DFT results

Measurements on SmInS3 (orthorhombic, Pbam) find a density of 5.08 g/cm³ (directly measured density). We ran HSE06+D3 on SmInS3 in No. 26 and found that its crystal density is 5.39 g/cc and its E_hull (compound itself excluded from the hull) is 23 meV atom⁻¹.
When CsRbGa2TaO5(AsO4) in No. 4 is calculated with r2SCAN meta-GGA, the crystal density is 5.23 g/cc, the E_hull (compound itself excluded from the hull) is 23 meV atom⁻¹ and the E_coh is 5.11 eV/atom.
When Hf2AlSi2 in Immm is calculated with r2SCAN meta-GGA, the crystal density is 8.81 g/cc, the E_hull (compound itself excluded from the hull) is 15 meV atom⁻¹, the E_coh is 5.80 eV/atom and the density of states at the Fermi level is 0.39 per eV per atom.
We ran r2SCAN meta-GGA on Y2NiIr in Fm-3m and found that its crystal density is 9.08 g/cc, its E_hull (compound itself excluded from the hull) is 39 meV atom⁻¹, its E_coh is 5.63 eV/atom and its density of states at the Fermi level is 0.53 per eV per atom.
When Hg3TaW2S6 in No. 38 is calculated with r2SCAN+rVV10, the crystal density is 9.15 g/cc, the E_hull (compound itself excluded from the hull) is 26 meV atom⁻¹, the E_coh is 4.56 eV/atom and the density of states at the Fermi level is 0.18 per eV per atom.
When Hf4NH5 in R-3m is calculated with r2SCAN meta-GGA, the crystal density is 12.22 g/cc, the E_hull (compound itself excluded from the hull) is 21 meV atom⁻¹, the E_coh is 4.99 eV/atom and the density of states at the Fermi level is 0.20 per eV per atom.
When Be2Si4C5 in No. 160 is calculated with r2SCAN meta-GGA, the crystal density is 3.00 g/cc, the E_coh is 5.96 eV/atom and the density of states at the Fermi level is 0.054 per eV per atom.
When weberite Pb2Sb2O7 in No. 46 is calculated with r2SCAN meta-GGA, the crystal density is 8.24 g/cc, the E_hull (compound itself excluded from the hull) is 4 meV atom⁻¹ and the E_coh is 4.29 eV/atom.
We ran r2SCAN meta-GGA on Ti2Nb3W5Si8N22 in P3m1 and found that its crystal density is 7.28 g/cc, its E_hull (compound itself excluded from the hull) is 44 meV atom⁻¹, its E_coh is 6.43 eV/atom and its density of states at the Fermi level is 0.12 per eV per atom.
When Rb7NbBi2Sb2 in No. 31 is calculated with r2SCAN+rVV10, the crystal density is 4.41 g/cc, the E_hull (compound itself excluded from the hull) is 30 meV atom⁻¹ and the E_coh is 2.41 eV/atom.
When RbNbO2F2 in Ama2 is calculated with r2SCAN meta-GGA, the crystal density is 4.00 g/cc and the E_coh is 5.54 eV/atom.
We ran r2SCAN meta-GGA on Y2Ag7O2IBr7Cl in I4mm and found that its crystal density is 6.00 g/cc, its E_hull (compound itself excluded from the hull) is 44 meV atom⁻¹ and its E_coh is 3.56 eV/atom.
We ran r2SCAN meta-GGA on LiGa2SnSb in P-4m2 and found that its crystal density is 5.24 g/cc, its E_hull (compound itself excluded from the hull) is 23 meV atom⁻¹, its E_coh is 2.87 eV/atom and its density of states at the Fermi level is 0.02 per eV per atom.
Experiment gives BN (cubic, F-43m) a density of 3.49 g/cm³ (polycrystal, compact pressed at 2440 C, no residual graphitic BN, water immersion). Experiment gives BN (phase not stated) a cohesive energy of 6.68 eV per atom (tetrahedrally bonded form). We ran r2SCAN meta-GGA on BN in No. 38 and found that its crystal density is 0.84 g/cc, its E_hull (compound itself excluded from the hull) is 60 meV atom⁻¹ and its E_coh is 6.81 eV/atom.
Experiment gives MgS (Fm-3m) a cohesive energy of 185 kcal/mol (six-coordinate structure). Experiment gives MgS (cubic, Fm-3m) a density of 2.68 g/cm³ (298 K). We ran r2SCAN meta-GGA on wurtzite MgS in No. 186 and found that its crystal density is 2.06 g/cc, its E_hull (compound itself excluded from the hull) is 23 meV atom⁻¹ and its E_coh is 3.99 eV/atom.
When Hg4Sn23 in No. 217 is calculated with r2SCAN+rVV10, the crystal density is 6.70 g/cc, the E_hull (compound itself excluded from the hull) is 42 meV atom⁻¹ and the E_coh is 3.02 eV/atom.
When MoS4 in No. 10 is calculated with r2SCAN+rVV10, the crystal density is 3.42 g/cc, the E_hull (compound itself excluded from the hull) is 146 meV atom⁻¹ and the E_coh is 4.11 eV/atom.
We ran r2SCAN meta-GGA on ordered Hf0.5Ti0.5Ge2 in No. 22 and found that its crystal density is 8.53 g/cc, its E_hull (compound itself excluded from the hull) is 92 meV atom⁻¹, its E_coh is 4.82 eV/atom and its density of states at the Fermi level is 0.34 per eV per atom.
When MgSi4C4 in No. 164 is calculated with r2SCAN+rVV10, the crystal density is 3.15 g/cc, the E_hull (compound itself excluded from the hull) is 54 meV atom⁻¹ and the E_coh is 6.00 eV/atom.
We ran r2SCAN meta-GGA on CuPt-ordered In0.5Ga0.5P in No. 160 and found that its crystal density is 4.45 g/cc, its E_hull (compound itself excluded from the hull) is 42 meV atom⁻¹ and its E_coh is 3.41 eV/atom.
We ran r2SCAN meta-GGA on ordered Mg0.2Zn0.8O in No. 36 and found that its crystal density is 5.14 g/cc, its E_hull (compound itself excluded from the hull) is 20 meV atom⁻¹ and its E_coh is 4.06 eV/atom.
When In5Pb2Te2 in P4/nmm is calculated with r2SCAN+rVV10, the crystal density is 7.64 g/cc, the E_hull (compound itself excluded from the hull) is 31 meV atom⁻¹, the E_coh is 2.89 eV/atom and the density of states at the Fermi level is 0.26 per eV per atom.
When Na2Ga11O17 in R-3m is calculated with r2SCAN meta-GGA, the crystal density is 5.17 g/cc, the E_hull (compound itself excluded from the hull) is 50 meV atom⁻¹, the E_coh is 4.73 eV/atom and the density of states at the Fermi level is 0.04 per eV per atom.
When TlAl3Te5 in No. 155 is calculated with r2SCAN meta-GGA, the crystal density is 5.02 g/cc, the E_hull (compound itself excluded from the hull) is 3 meV atom⁻¹ and the E_coh is 3.25 eV/atom.